Computed values

* melt-quenched amorphous InGaZnO4 (quench rate 3 K/ps), O atom (of a hydroxyl; neighbours Ga at 1.85 Å (which has 4 O), Ga at 2.14 Å (5 O); H at 0.992 Å; 0.99 Å from the defect) at interstitial H (charge +1; as a hydroxyl; nearest metals Ga at 2.3 Å, Ga at 2.6 Å, In at 2.8 Å, In at 3.1 Å and In at 3.1 Å): r2SCAN ΔSCF (remark: a learned potential made the glass; without the cell's charged background, about 0.2 eV higher per unit of positive charge) ΔE_B(O 1s) with respect to the pristine-film O average 1.44 eV
* neutral V atom interacting with a neutral Pd atom in vacuum, lowest-energy state found, zero impact parameter, as a function of c.m. collision energy: scalar-relativistic Hartree-Fock (remark: not checked against measurements) closest-approach distance at 3000 eV 0.4145 Å
* Ru (elemental ruthenium) (space group P63/mmc, #194), P(i) center, most stable position, P coordination: 6 Ru, P source: P2(g): RPBE on rescaled r2SCAN geometries (remark: not checked against measurements; the small cell strains the interstitial, raising its energy) heat of solution without zero-point correction 2.45 eV, solution energy E_sol with r²SCAN ZPE 2.52 eV
* (101) surface of α-cristobalite SiO2 with a single-silanol density of 4.9 nm⁻², etch step (*O)3SiCl + HF(g) → (*O)2SiClF + *OH (HF breaking the Si-O back bond), lateral cell size: 1.63 nm²: HSE06-D3(BJ)//r2SCAN+rVV10 with a ωB97M-V cluster correction (remark: not checked against measurements) E_ads = E(surface + reactant) − E(surface) − E(reactant) -0.60 eV, product energy relative to the separated reactants 0.67 eV
* gas-phase dissociation MgCl(SMe) → Mg(SMe) + Cl: ωB97M-V//ωB97X-D3(BJ) (remark: not checked against measurements) bond dissociation energy at 0 K 4.84 eV
* tetragonal (P42/nmc) ZrO2, clamped to the polar phase's (011) plane at +1% biaxial strain, in its own lowest orientation: DFT-LDA (remark: not checked against measurements) shortest axis of the pseudocubic unit cell 5.026 Å, intermediate-length cell edge in the pseudocubic setting 5.027 Å, longest pseudocubic lattice parameter 5.266 Å
* gaseous AuS⁺, triplet, cation of: gold monosulfide: PBE0-D3(BJ)//ωB97X-D3(BJ) (remark: the singlet is spin-contaminated, so the true gap is probably about twice this) triplet-to-singlet electronic energy change 0.35 eV
* the gas-phase dissociative ionization e⁻ + CH2FCH=CH2 → CH2FCHCH⁺ (rearranged) + H + 2 e⁻, parent molecule: 3-fluoropropene: CCSD(T)//ωB97X-D3(BJ) thermochemical reaction threshold ΔE(0 K) 12.80 eV